First-principles data

[TM] Ru2CuAl (Pmmm), on the lattice of Pt2CuAl: theoretical band gap = 0.00 eV
[SevenNet-0 (machine-learned potential)] ScW2Al4 (I4/mmm): C44 = 29.13 GPa, ν_VRH = 0.384, longitudinal sound speed in the polycrystalline material = 5.167 km s⁻¹, transverse elastic wave velocity in the polycrystal = 2.239 km s⁻¹, elastic Debye temperature θ_D = 292.9 K
[PET-OMat-S+D3(BJ) (machine-learned potential)] orthorhombic BaSr3SbBr5 (Imm2, No. 44): elastic Debye temperature θ_D = 173.1 K
[HSE06] RbSrSb (P4/nmm): theoretical band gap = 1.76 eV
[LDA] orthorhombic MgHgZnS3 (Imm2, No. 44): CBM effective mass = 0.14 m₀
[LAK] Cr3Si-type Mo3Sn: ΔE_f = 0.10 eV atom⁻¹
[HSE06] tetragonal ordered Hg0.5Zn0.5Te (P-4m2, No. 115): theoretical band gap = 0.82 eV
[optB86b-vdW] AgCN (P6mm) (remark: doubtful: it relaxed to a cell whose proportions differ from the given one's by over 8%): CBM effective mass = 0.36 m₀
[PET-MAD-S 1.6 (machine-learned potential)] hexagonal ZrO (P-62m, No. 189), ε_[1-100] = +0.8%, uniaxial (remark: without LO-TO splitting): highest phonon wavenumber at q = 0 (without LO–TO splitting) = 546 cm^-1
[PET-OMat-S (machine-learned potential)] Si3Ni2 (I4/mmm): wavenumber of the lowest-lying optical phonon at the Brillouin zone centre (negative if imaginary) = 125.8 cm^-1
[r2SCAN+rVV10] Tl2BaSn2Te4 (C2/m), +3% uniaxial strain along [010], other dimensions held: strain energy = 5.012 meV per atom, uniaxial tensile stress (negative in compression) = 1.437 GPa
[r2SCAN+rVV10] rhombohedral WTe2 (R3m, No. 160): V/N = 25.9 Å3/atom
[r2SCAN0] hexagonal YN (P63/mmc, No. 194): theoretical band gap = 2.68 eV [observed: YN (Fm-3m): band gap 1.5 eV]
[r²SCAN] rhombohedral Rb2YGaBr6 (R-3, No. 148): ΔE_f = -1.90 eV atom⁻¹
[PBEsol] tetragonal NaLiTe (P4/nmm, No. 129): static relative permittivity = 10.7
[SevenNet-l3i5+D3(BJ) (machine-learned potential)] ScFClI (R3m): C44 = 4.63 GPa, ν_VRH = 0.365
[HSE06] tetragonal ordered Tl2Sb0.5P0.5Bi (I-4, No. 82): theoretical band gap = 0.00 eV
[PBEsol] Be2Hg4TeSe5 (Cm): wavenumber of the lowest-lying optical phonon at the Brillouin zone centre (negative if imaginary) = 25.75 cm^-1
[r2SCAN+SOC] Ti6PdAs2 (P-62m): electronic DOS in a window of about ±0.2 eV centered on the Fermi energy = 0.759 states/eV per atom
[mBEEF] orthorhombic GaAl2P2Sb (Imm2, No. 44): V/N = 23.1 Å3/atom
[r²SCAN] orthorhombic TaAl2 (Pmmn, No. 59): mass per unit volume = 7.747 g/cm3, average nearest-neighbour interatomic distance = 2.799 Å, unit-cell parameter a = 3.437 Å, cell parameter along the b axis = 3.483 Å, length of lattice vector c = 8.415 Å, mean distance d_avg of the 12 nearest atoms from the Ta site = 2.922 Å
[Stillinger-Weber (force field)] orthorhombic ordered Cd0.4Hg0.4Zn0.2Te (Imm2, No. 44) (remark: without LO-TO splitting): highest phonon wavenumber at q = 0 (without LO–TO splitting) = 256 cm^-1
[SevenNet-l3i5+D3(BJ) (machine-learned potential)] orthorhombic LiGaSeS (I212121, No. 24): V/N = 21.0 Å3/atom
[revTPSS] YGaH6 (R-3m): electronic DOS in a window of about ±0.2 eV centered on the Fermi energy = 0.077 states/eV per atom
[HSE06] rhombohedral Nd6IrO12 (R-3, No. 148) (remark: doubtful): net magnetization = 0.79 Bohr magnetons per atom
[PBEsol+SOC] monoclinic Bi2AsS2 (C2/m, No. 12) (remark: doubtful: it includes the strain energy of another functional's geometry): ΔE_f = -0.17 eV atom⁻¹
[HSE06] Ta8AlGaGe2 (P422): V/N = 16.8 Å3/atom
[HSE06+D3(BJ)] orthorhombic Sc3VO4Br4 (Fmm2, No. 42): V/N = 19.0 Å3/atom
[PBEsol] tetragonal KNa2BN2 (I4/mmm, No. 139): V/N = 15.1 Å3/atom
[SOGGA11] cubic ordered Sc0.75Al0.25N (Pm-3m, No. 221), 20 GPa: V/N = 9.9 Å3/atom
[optB86b-vdW] rhombohedral ordered In0.6Ga0.2Al0.2Sb (R3m, No. 160) (remark: doubtful: it includes the strain energy of another functional's geometry): ΔE_f = -0.07 eV atom⁻¹
[PBEsol] rhombohedral Zr2AlN (R-3m, No. 166): ΔE_f = -1.16 eV atom⁻¹